DFT results

formula & symmetry & system & method & result \\
\hline
CoSbS (cobalt sulfoantimonide) & P2$_1$3, #198 & Li$_{\mathrm{i}}$ & the study of a defect (r²SCAN, against HSE06's band edges) & defect formation energy at mid-gap under the most favorable growth conditions 3.05 eV; interstitial formation energy at mid-gap (elemental reference) 0.94 eV \\
dehydroxylated pyrophyllite (Al$_2$Si$_4$O$_{11}$) & P$\bar{1}$, #2 & vanadium-for-Si substitution & the study of a defect (r²SCAN+rVV10, against HSE06's band edges) & defect formation energy at mid-gap under the most favorable growth conditions 1.02 eV \\
24R-carborundum & R3m, #160 & Zn$_{\mathrm{Si}}$ & the study of a defect (r²SCAN, against HSE06's band edges) & defect formation energy at mid-gap under the most favorable growth conditions 3.69 eV \\
AlInP$_2$ & P$\bar{4}$m2, #115 & Si$_{\mathrm{P}}$ & the study of a defect (r²SCAN, against HSE06's band edges) & defect formation energy at mid-gap under the most favorable growth conditions 1.23 eV \\
HgBiCsSe$_3$ & Cmcm, #63 & As$_{\mathrm{i}}$ & the study of a defect (r²SCAN+rVV10, against HSE06's band edges) & defect formation energy at mid-gap under the most favorable growth conditions 0.91 eV; interstitial formation energy at mid-gap (elemental reference) 0.91 eV \\
Cd$_4$Te$_2$SeS & I$\bar{4}$2m, #121 & H$_{\mathrm{i}}$ & the study of a defect (r²SCAN+rVV10, against HSE06's band edges) & defect formation energy at mid-gap under the most favorable growth conditions 1.18 eV \\
ScSbS$_3$ & Pnma, #62 & Sb$_{\mathrm{Sc}}$ & the study of a defect (r²SCAN+rVV10, against HSE06's band edges) & defect formation energy at mid-gap under the most favorable growth conditions 0.24 eV \\
Ca2ZrO4 & Pbam & interstitial F & the study of a defect (r²SCAN, against HSE06's band edges) & defect formation energy at mid-gap under the most favorable growth conditions 0.40 eV; interstitial formation energy at mid-gap (elemental reference) -3.28 eV \\
Ga$_2$Ag$_2$SeS$_3$ & C2, #5 & Be$_{\mathrm{Ga}}$ & the study of a defect (r²SCAN, against HSE06's band edges) & defect formation energy at mid-gap under the most favorable growth conditions 0.41 eV; E$_{form}$ (lowest-energy defect site, midgap E$_F$, growth conditions favouring the defect) 0.41 eV \\
SnCd$_2$SiP$_4$ & I$\bar{4}$, #82 & Ga$_{\mathrm{Sn}}$ & the study of a defect (r²SCAN, against HSE06's band edges) & defect formation energy at mid-gap under the most favorable growth conditions 0.17 eV; E$_{form}$ (lowest-energy defect site, midgap E$_F$, growth conditions favouring the defect) 0.17 eV \\
Cd3ZnTe4 & I-42m & Sn on Te's site & the study of a defect (r²SCAN+rVV10, against HSE06's band edges) & defect formation energy at mid-gap under the most favorable growth conditions 2.03 eV; E$_{form}$ (lowest-energy defect site, midgap E$_F$, growth conditions favouring the defect) 2.03 eV \\
Zn$_4$CdTe$_4$Se & Imm2, #44 & Ga$_{\mathrm{Zn}}$ & the study of a defect (r²SCAN+rVV10, against HSE06's band edges) & defect formation energy at mid-gap under the most favorable growth conditions 0.38 eV; E$_{form}$ (lowest-energy defect site, midgap E$_F$, growth conditions favouring the defect) 0.35 eV \\